| Crystal | System | Functional | Remark | Energy difference ΔE (two hydroxyls minus intact molecule) [eV] |
|---|---|---|---|---|
| one added water molecule (whole or as two hydroxyls) in amorphous In-Zn oxide (In:Zn = 1:2) | at a site beside a void where it rests at charge 0 as two hydroxyls, with O bonded to In at 2.12 Å, In at 2.20 Å, and O bonded to Zn at 1.99 Å, In at 2.25 Å, In at 2.33 Å | DD-PBE0 | a learned potential made the glass; not checked against measurements, and a related check on crystals missed; one site in one model | -0.18 |